HfV4S5Se5 (space group P3m1), at 2 GPa by PBE+D3(BJ) (remark: doubtful) => spin polarisation in the vicinity of the Fermi level 20.30 %
KLaO$_6$Ru$_2$ (space group P4/mmm, no. 123), ε_[001] = +1.2%, uniaxial by GGA-PBE (remark: doubtful) => spin polarisation in the vicinity of the Fermi level 20.90 %, max. atomic spin moment m$_s$ 0.617 μB
AgP$_2$Se$_6$V (space group C2, no. 5) by rev-vdW-DF2 => spin polarisation in the vicinity of the Fermi level 99.93 %, max. atomic spin moment m$_s$ 1.888 μB
HfMoZr2Te8, sheet by r²SCAN => spin polarisation in the vicinity of the Fermi level 38.62 %, max. atomic spin moment m$_s$ 2.107 μB
MnRu (space group Pm-3m, no. 221) by WC => spin polarisation in the vicinity of the Fermi level 63.20 %, max. atomic spin moment m$_s$ 2.905 μB
Cs2NaCoF6 (space group Fm-3m), -1% uniaxial strain along [111] by GGA-PBEsol => spin polarisation in the vicinity of the Fermi level -100 %, max. atomic spin moment m$_s$ 3.085 μB, E(ε) − E(0) 0.286 meV/atom, applied uniaxial stress (σ > 0 for tension) -0.604 GPa
tetragonal Pb2CeWS6 (space group No. 123) by GGA-PBEsol => spin polarisation in the vicinity of the Fermi level 29.32 %
AlCr$_2$N$_3$Ti$_2$ (space group P6$_3$mc, no. 186), -3% equibiaxial strain in (0001) by optB88-vdW (remark: doubtful: a reported test of magnetic order or of stability may not show what is said of it) => spin polarisation in the vicinity of the Fermi level 28.64 %, max. atomic spin moment m$_s$ 2.219 μB